Computed values

Task: estimate the r2SCAN+rVV10 result for MnIn31As31Te (R3m).
Answer: highest magnetic moment on any atom 4.17 Bohr magnetons, saturation magnetisation μ_0M_s 0.00 T and FM stabilisation energy against the most favourable competing order -2 meV per magnetic atom

Q: What does r2SCAN give for Co4Zn2N (Cmmm)?
A: The highest magnetic moment on any atom is 1.57 Bohr magnetons, the saturation magnetisation μ_0M_s is 0.81 T, the magnitude of the spin polarisation P at the Fermi energy is 43 % and the FM stabilisation energy against the most favourable competing order is 6 meV per magnetic atom.

Task: estimate the r2SCAN+U result for Al7TiMo8O24 (Pm) (remark: the magnetic order is undecided).
Answer: highest magnetic moment on any atom 1.73 Bohr magnetons, saturation magnetisation μ_0M_s 0.02 T and FM stabilisation energy against the most favourable competing order -65 meV per magnetic atom

Q: What does r2SCAN give for MgFe2O4 (C2221)?
A: The highest magnetic moment on any atom is 3.80 Bohr magnetons, the saturation magnetisation μ_0M_s is 0.00 T and the FM stabilisation energy against the most favourable competing order is -324 meV per magnetic atom.
In the lab, MgFe2O4 (spinel, Fd-3m) shows an ordered moment of 3.89 μB (for Fe, Fe3+ on tetrahedral A site, 14 mol% Mg on A sites, neutron diffraction) and a saturation magnetisation of 0.145 T (293 K).